Computed values

At the r2SCAN level, AcTc2O8I [No. 164] shows a m_e* of 1.70 m_0.

At the r2SCAN level, Bi2O2(SO4) [No. 15] shows a m_e* of 0.60 m_0.

At the r2SCAN level, Rb3MoH7 [No. 42] shows a m_e* of 2.10 m_0.

At the r²SCAN+rVV10 level, CsRuBr6 [No. 216] shows a m_e* of 1.40 m_0.

According to r2SCAN, KTlTiO3 [No. 15] has a m_e* of 0.87 m_0.

According to r2SCAN, HoAgS2 [No. 96] has a m_e* of 0.61 m_0.

At the r²SCAN+U level, MgMnF4 [Cmmm] shows a m_e* of 0.53 m_0.

According to r2SCAN, PbTiF6 [R-3m] has a m_e* of 9.50 m_0.

According to r²SCAN+rVV10, IO3 [No. 2] has a m_e* of 0.71 m_0.

According to r2SCAN, Bi2MgZrO6 [No. 146] has a m_e* of 0.67 m_0.

At the r2SCAN level, Zn3Sn2O7 [No. 36] shows a m_e* of 0.22 m_0.

At the r2SCAN level, Cs4SrHg3F12 [No. 229] shows a m_e* of 0.55 m_0.

According to r²SCAN+rVV10, CsLi2Br3 [No. 71] has a m_e* of 0.38 m_0.

According to r2SCAN, RbSc3F10 [No. 51] has a m_e* of 2.90 m_0.

According to r2SCAN, YTaO4 [No. 14] has a m_e* of 1.70 m_0.

According to r²SCAN+rVV10, NaCuZrCl6 [No. 163] has a m_e* of 9.30 m_0.

At the r²SCAN+rVV10 level, C24H38N2O4 [No. 2] shows a m_e* of 38.00 m_0.

According to r2SCAN, FrClF4 [No. 71] has a m_e* of 14.00 m_0.

At the r²SCAN+rVV10 level, C11H8Br2 [No. 4] shows a m_e* of 3.50 m_0.

According to r2SCAN, Na3LiTcO5 [No. 2] has a m_e* of 16.00 m_0.

At the r²SCAN+rVV10 level, CePrBr5 [No. 11] shows a m_e* of 12.00 m_0.

According to r²SCAN+rVV10, K6BaI8 [No. 225] has a m_e* of 0.36 m_0.

According to r2SCAN, Rb3LiCu2F9 [P-3m1] has a m_e* of 18.00 m_0.

According to r²SCAN+rVV10, C7H5AgN2 [No. 14] has a m_e* of 4.00 m_0.

At the HSE06 with spin–orbit coupling level, As2Se3 [No. 12] shows a m_e* of 0.18 m_0. In the lab, As2Se3 (phase not stated) shows an electron mass of 0.36 m_e.

According to r2SCAN, TiS2 [I4/m] has a m_e* of 0.80 m_0. Experimentally, TiS2 (C6, P-3m1) has an electron mass of 1.5 m_e (single crystal, 9e+20 carriers per cm³, 298 K, n-type, Ti-rich).

At the r2SCAN level, KSnF5 [No. 15] shows a m_e* of 0.83 m_0.

At the r2SCAN level, CsIr(PO4)2 [No. 12] shows a m_e* of 4.00 m_0.

According to r2SCAN, Li4OsO5 [No. 87] has a m_e* of 4.40 m_0.

According to r2SCAN, Ba3Al2ZrO8 [No. 164] has a m_e* of 2.20 m_0.

At the r²SCAN+rVV10 level, Ba2MgBi2 [No. 72] shows a m_e* of 0.45 m_0.

At the r²SCAN+rVV10 level, Cs5P2I [No. 140] shows a m_e* of 1.10 m_0.